MoCoB in Pnma, electrons / r2SCAN+SOC (remark: The undoped crystal's own electrons and holes change the coefficient by 10 μV/K or more up to 10²¹ per cm³ at 300 K, up to 10²¹ at 600 K and up to 10²¹ at 900 K, and the second set's often at heavier doping and lower temperature too. Those values, of which some even have their sign reversed, hang on the overlap, and on giving electrons and holes the same relaxation time. r2SCAN can close a real gap. HSE06 gives these bands no gap) / Seebeck coefficient at 600 K (doping 1e+18 per cm³): 7 μV/K / Seebeck coefficient at 600 K (doping 1e+19 per cm³): 7 μV/K / Seebeck coefficient at 600 K (doping 1e+20 per cm³): 6 μV/K / Seebeck coefficient at 600 K (doping 1e+21 per cm³): -8 μV/K
Ag3PTe4 in Pmn21, holes / HSE06+SOC / Seebeck coefficient at 600 K (doping 1e+18 per cm³): 450 μV/K / Seebeck coefficient at 600 K (doping 1e+19 per cm³): 277 μV/K / Seebeck coefficient at 600 K (doping 1e+20 per cm³): 125 μV/K / Seebeck coefficient at 600 K (doping 1e+21 per cm³): 75 μV/K
beta-sodium metaaluminate, negative charge carriers (e⁻) / HSE06+SOC / Seebeck coefficient at 600 K (doping 1e+18 per cm³): -476 μV/K / Seebeck coefficient at 600 K (doping 1e+19 per cm³): -281 μV/K / Seebeck coefficient at 600 K (doping 1e+20 per cm³): -112 μV/K
TmP5 in P21/m, holes / r2SCAN+SOC (remark: The undoped crystal's own electrons and holes change the coefficient by 10 μV/K or more up to 10¹⁹ per cm³ at 600 K and up to 10²⁰ at 900 K, and the second set's often at heavier doping and lower temperature too. Those values, of which some even have their sign reversed, hang on the gap, and on giving electrons and holes the same relaxation time. r2SCAN usually makes a gap too narrow. In the DFT code and without spin-orbit coupling, HSE06 gives these bands a gap of 0.69 eV) / Seebeck coefficient at 600 K (doping 1e+18 per cm³): -17 μV/K / Seebeck coefficient at 600 K (doping 1e+19 per cm³): 307 μV/K / Seebeck coefficient at 600 K (doping 1e+20 per cm³): 189 μV/K / Seebeck coefficient at 600 K (doping 1e+21 per cm³): 92 μV/K
famatinite (Cu3SbS4), negative charge carriers (e⁻) / HSE06+SOC / Seebeck coefficient at 600 K (doping 1e+18 per cm³): -236 μV/K / Seebeck coefficient at 600 K (doping 1e+19 per cm³): -331 μV/K / Seebeck coefficient at 600 K (doping 1e+20 per cm³): -166 μV/K / Seebeck coefficient at 600 K (doping 1e+21 per cm³): -57 μV/K
rubidium thulium sulfide RbTmS2 in R-3m, negative charge carriers (e⁻) / HSE06 / Seebeck coefficient at 600 K (doping 1e+18 per cm³): -615 μV/K / Seebeck coefficient at 600 K (doping 1e+19 per cm³): -417 μV/K / Seebeck coefficient at 600 K (doping 1e+20 per cm³): -226 μV/K / Seebeck coefficient at 600 K (doping 1e+21 per cm³): -77 μV/K
AsPO5 in P212121, holes / HSE06+SOC (remark: The holes are so heavy that they may hop rather than move in bands, which the calculation assumes) / Seebeck coefficient at 600 K (doping 1e+18 per cm³): 807 μV/K / Seebeck coefficient at 600 K (doping 1e+19 per cm³): 609 μV/K / Seebeck coefficient at 600 K (doping 1e+20 per cm³): 410 μV/K / Seebeck coefficient at 600 K (doping 1e+21 per cm³): 208 μV/K
Cu3Au-type TiPt3, holes / HSE06+SOC / Seebeck coefficient at 600 K (doping 1e+18 per cm³): -32 μV/K / Seebeck coefficient at 600 K (doping 1e+19 per cm³): -32 μV/K / Seebeck coefficient at 600 K (doping 1e+20 per cm³): -30 μV/K / Seebeck coefficient at 600 K (doping 1e+21 per cm³): 5 μV/K
YScGe2O7 in C2, holes / r2SCAN+SOC / Seebeck coefficient at 600 K (doping 1e+18 per cm³): 763 μV/K / Seebeck coefficient at 600 K (doping 1e+19 per cm³): 565 μV/K / Seebeck coefficient at 600 K (doping 1e+20 per cm³): 368 μV/K / Seebeck coefficient at 600 K (doping 1e+21 per cm³): 182 μV/K
antifluorite disodium oxide, holes / HSE06+SOC (remark: The holes are so heavy that they may hop rather than move in bands, which the calculation assumes) / Seebeck coefficient at 600 K (doping 1e+18 per cm³): 971 μV/K / Seebeck coefficient at 600 K (doping 1e+19 per cm³): 773 μV/K / Seebeck coefficient at 600 K (doping 1e+20 per cm³): 574 μV/K / Seebeck coefficient at 600 K (doping 1e+21 per cm³): 376 μV/K
LaMgGa intermetallic in P-62m, negative charge carriers (e⁻) / HSE06+SOC / Seebeck coefficient at 600 K (doping 1e+18 per cm³): -9 μV/K / Seebeck coefficient at 600 K (doping 1e+19 per cm³): -10 μV/K / Seebeck coefficient at 600 K (doping 1e+20 per cm³): -25 μV/K / Seebeck coefficient at 600 K (doping 1e+21 per cm³): -60 μV/K
cesium lithium niobium sulfide Cs2LiNbS4 in P-1, negative charge carriers (e⁻) / HSE06+SOC / Seebeck coefficient at 600 K (doping 1e+18 per cm³): -707 μV/K / Seebeck coefficient at 600 K (doping 1e+19 per cm³): -509 μV/K / Seebeck coefficient at 600 K (doping 1e+20 per cm³): -314 μV/K / Seebeck coefficient at 600 K (doping 1e+21 per cm³): -134 μV/K
spinel magnesium scandium selenide in Fd-3m, holes / r2SCAN+SOC / Seebeck coefficient at 600 K (doping 1e+18 per cm³): 606 μV/K / Seebeck coefficient at 600 K (doping 1e+19 per cm³): 408 μV/K / Seebeck coefficient at 600 K (doping 1e+20 per cm³): 219 μV/K / Seebeck coefficient at 600 K (doping 1e+21 per cm³): 79 μV/K
diantimony pentoxide (Sb2O5) in C2/c, holes / r2SCAN+SOC (remark: The undoped crystal's own electrons and holes change the coefficient by 10 μV/K or more up to 10¹⁸ per cm³ at 900 K, and the second set's often at heavier doping and lower temperature too. Those values hang on the gap, and on giving electrons and holes the same relaxation time. r2SCAN usually makes a gap too narrow. HSE06 gives these bands a gap of 2.34 eV) / Seebeck coefficient at 600 K (doping 1e+18 per cm³): 843 μV/K / Seebeck coefficient at 600 K (doping 1e+19 per cm³): 645 μV/K / Seebeck coefficient at 600 K (doping 1e+20 per cm³): 447 μV/K / Seebeck coefficient at 600 K (doping 1e+21 per cm³): 255 μV/K
CdGa4P4S in R3m, holes / r2SCAN+SOC / Seebeck coefficient at 600 K (doping 1e+18 per cm³): 586 μV/K / Seebeck coefficient at 600 K (doping 1e+19 per cm³): 390 μV/K / Seebeck coefficient at 600 K (doping 1e+20 per cm³): 203 μV/K / Seebeck coefficient at 600 K (doping 1e+21 per cm³): 80 μV/K
B-tantalum(V) oxide, negative charge carriers (e⁻) / r2SCAN+SOC / Seebeck coefficient at 600 K (doping 1e+18 per cm³): -800 μV/K / Seebeck coefficient at 600 K (doping 1e+19 per cm³): -602 μV/K / Seebeck coefficient at 600 K (doping 1e+20 per cm³): -404 μV/K / Seebeck coefficient at 600 K (doping 1e+21 per cm³): -207 μV/K